| compound | space group | case | method | remark | result |
|---|---|---|---|---|---|
| ordered MgGe0.5Sn0.25Si0.25N2 | No. 1 | - | optB88-vdW | - | calculated band gap 2.79 eV |
| SnSiTe | No. 129 | phosphorus replacing tellurium, 1 of 8 replaced | optB86b-vdW | doubtful: it includes the strain energy of another functional's geometry | substitutional energy 0.75 eV |
| LiNa2N3O6 | No. 44 | - | GGA-PBE | - | crystallographic density Dx 2.049 g/cm3; mean NN distance 1.558 Å; a 5.332 Å; cell parameter along the b axis 10.55 Å; c 5.500 Å; mean bond length at the Na site for 7-fold coordination 2.499 Å |
| MoW2O9 | No. 164 | - | GGA-PBEsol | doubtful: the gap is so narrow that the bands may be inverted | effective mass of electrons 0.22 m0 |